DFT results

r2SCAN+rVV10 gives TlSbS2 (thallium antimony sulfide) in #15 a density ρ of 5.97 g/cc, a decomposition energy ΔEd (compound minus competing phases) of 21 meV/atom and a cohesive energy (E_coh) of 3.22 eV atom⁻¹. Experiment gives TlSbS2 (weissbergite, P-1) a density of 5.79 g/cm³. r²SCAN gives Li2Cr2Si2O11 in P1 a density ρ of 2.45 g/cc, a decomposition energy ΔEd (compound minus competing phases) of 18 meV/atom and a cohesive energy (E_coh) of 5.32 eV atom⁻¹. r²SCAN predicts that NaLiSe in #129 has a density ρ of 3.02 g/cc, a decomposition energy ΔEd (compound minus competing phases) of -12 meV/atom and a cohesive energy (E_coh) of 3.09 eV atom⁻¹. PBE gives Nd2SnS5 in #55 a density ρ of 5.27 g/cc, a decomposition energy ΔEd (compound minus competing phases) of -4 meV/atom and a DOS at the Fermi level of 0.02 per eV per atom. As measured, Nd2SnS5 (Pbam) has a density of 5.504 g/cm³ (orthorhombic, from X-ray cell).